First-principles data

| Compound | Symmetry | Functional | Position of the reflectivity dip [nm] | Reflectivity at the dip wavelength [%] |
|---|---|---|---|---|
| Bi3GaBa | #31 | r²SCAN+rVV10 | 600 | 49 |
| CrRu3Ga2 | P4/mmm | r²SCAN | 510 | 52 |
| CuBe2 | Fd-3m | r²SCAN | 490 | 40 |
| RhZr | #63 | r²SCAN | 440 | 43 |
| BaNb3S6 | P63/mcm | r²SCAN | 420 | 34 |
| Ga2AuMg6 | #71 | r²SCAN | 540 | 43 |
| cubic TiS2 | Fd-3m | r²SCAN | 440 | 25 |
| MnNiZn2 | Fm-3m | r²SCAN | 480 | 41 |
| InCa5 | #123 | r²SCAN | 400 | 39 |
| Ni2NbMg | #225 | r²SCAN | 510 | 50 |
| TiLuSi | #129 | r²SCAN | 690 | 42 |
| MgPtBi | F-43m | r²SCAN | 600 | 31 |
| InLi8O6 | #148 | r²SCAN | 690 | 1 |
| AlPdCoZr | #216 | r²SCAN | 670 | 45 |
| In2BiTe | Cmcm | r²SCAN+rVV10 | 390 | 53 |
| Sc2SbTe | #160 | r²SCAN+rVV10 | 410 | 36 |
| SnZnZr4C2 | #187 | r²SCAN | 450 | 40 |
| La6Ge2PTe3 | #12 | r²SCAN+rVV10 | 630 | 28 |
| Zn2Al7 | P-31m | r²SCAN | 720 | 84 |
| Al2GaSc2 | #38 | r²SCAN | 420 | 48 |
| AgIr3Sc4 | #166 | r²SCAN | 460 | 31 |
| SnAuSr | #62 | r²SCAN | 720 | 43 |
| GaIr2Fe4Si | #115 | r²SCAN | 420 | 41 |
| Ga2CrMo5 | #115 | r²SCAN | 400 | 56 |
| Ti4SnC2Bi | #187 | r²SCAN | 460 | 43 |
| Sn2Al3AgY3 | #189 | r²SCAN | 580 | 52 |
| Ga6ZrSc | #123 | r²SCAN | 660 | 59 |
| HfMoGa2 | Pnma | r²SCAN | 530 | 48 |
| AlAuYb | #62 | r²SCAN | 510 | 50 |
| AgSeF6 | #149 | r²SCAN | 510 | 1 |
| Ti5TlSe8 | #12 | r²SCAN | 530 | 29 |
| CuPd2Sc3 | #164 | r²SCAN | 440 | 24 |